Simulation summary

## HfZrO4 [I4_1md], neutral O vacancy (V_{O}) (site 5 of 5), 48-site supercell
HSE results
maximum change in position of a host atom: 0.141 Å

## In5As2Sb3 [Cm], neutral O in an interstitial position (O_{i}), 30-site supercell
r²SCAN results
maximum change in position of a host atom: 0.424 Å

## Pt2AgSn4 [R-3m], neutral O interstitial, 28-atom cell
GGA-PBEsol results
maximum change in position of a host atom: 0.257 Å

## Mg5RhAg [P4/mmm], neutral Ag self-interstitial (Ag_{i}), 28-site supercell
r²SCAN results
maximum change in position of a host atom: 0.140 Å